Simulation summary

| Formula | Space group | Case | Method | Result |
|---|---|---|---|---|
| FeCo2NiB2 | Fmm2 | -1% biaxial strain in the (100) plane | WC | density of states N(E) averaged over approximately EF ± 0.2 eV 0.974 states/eV per atom; near-EF spin polarization -49.27 %; maximum local spin moment 1.999 μ_B |
| tetragonal nickel(II) selenide | P4₂/mmc, no. 131 | - | r2SCAN+rVV10 | density of states N(E) averaged over approximately EF ± 0.2 eV 0.541 states/eV per atom; mean carrier speed at the Fermi energy 1.630 10⁵ m/s |